Computed values

fluorite-type PtSn2 in #225, Ge replacing Pt, 1 in 8; r²SCAN (remark: doubtful); energy of substitution 2.88 eV
MgCuP in #189, (10-10) slab, 16.3 Å film; BEEF-vdW; calculated bandgap 0.00 eV
ZrO2, thin (110)-oriented layer, about 7 Å thick; HSE; ionization energy 6.74 eV
rock-salt NbC in Fm-3m, Na substituting for Nb, 1 in 16; HSE; near-Fermi-level density of states (DOS, window half-width ≈ 0.4 eV) 0.303 states/eV per atom
Mg2CdZn3S6 in P31m; DFT-LDA; electron effective mass 0.18 m0
Sr5Si2As in #69, Sn replacing As, 1 in 4; r²SCAN; cell parameter a 11.53 Å; b-axis length 11.52 Å; c lattice constant 15.56 Å; ⟨d_NN⟩ (dopant site, 10-fold coordination) 3.557 Å; relative change in mean atomic volume 1.967 %
YWN3 in #15, (001) slab, 11.6 Å film; r²SCAN; nearest-neighbor distance averaged over all atoms 1.926 Å; vertical distance between the film's topmost and bottommost nuclei 10.78 Å; min. internuclear distance 1.777 Å
WCuAl in #151, (0001) slab, 10.6 Å film; r2SCAN+SOC; vacuum work function 4.55 eV
SrMnRhGe2 in I-4m2; HSE (remark: doubtful: it includes the strain energy of another functional's geometry); heat of formation -0.57 eV atom⁻¹
La3Ru2 in #167, neutral H at an interstitial site, 30-atom cell, La-rich; PET-OMAD-S (machine-learned potential); ΔE_f -0.67 eV
Hf2ZrNb2S10 in P3m1; rVV10; near-Fermi-level density of states (DOS, window half-width ≈ 0.4 eV) 0.340 states/eV per atom
NdSbTe in P4/nmm, (001) surface, 9.2 Å film; GGA-PBEsol; vacuum work function 5.02 eV